First-principles data

| formula | space group | functional | result |
|---|---|---|---|
| Ge1 Mn1 Y1 | Pnma | PBE | ΔEf -0.53 eV/atom |
| Ca1 Cs2 Ge4 | R3 | HSE06 | cell volume per atom 36.5 Å³/atom |
| C2N2S2 | C2/c | r2SCAN+D4 | calculated band gap 2.14 eV |
| B2 Rh3 Zr1 | P6/mmm | r²SCAN | ρ 9.28 g/cm3; formation energy ΔEcp relative to the most competing phases 85 meV/atom; cohesion energy 6.41 eV/atom; DOS at the Fermi level 0.38 per eV per atom |